Simulation summary

formula, space group, functional, result
LaPtTe, "P6̄m2, hexagonal", rev-vdW-DF2, mean density of states in a window of roughly ±0.2 eV centred on E_F 0.753 states/eV per atom; ⟨v_F⟩ 3.684 10⁵ m/s; isotropic shear modulus μ (Hill approximation) 34.52 GPa; VRH-averaged elastic modulus E 91.60 GPa; elastic stiffness coefficient c11 154.3 GPa; elastic stiffness coefficient c12 99.09 GPa
La3Y3Li3Mg2Al, Imm2, HSEsol, theoretical band gap 0.00 eV
CaPtWO₆, "P312, trigonal", PET-OMAD-S (machine-learned potential), elastic stiffness coefficient c44 42.05 GPa; Hill-averaged Poisson ratio 0.327; isotropic aggregate V_P 4.599 km/s; S-wave velocity of the polycrystalline material 2.332 km/s; elastic Debye temperature θ_D 331.8 K
Li₂BaTe₂, "P3̄m1, trigonal", PET-OMat-S+D3(BJ) (machine-learned potential), ΔH_f -1.33 eV/atom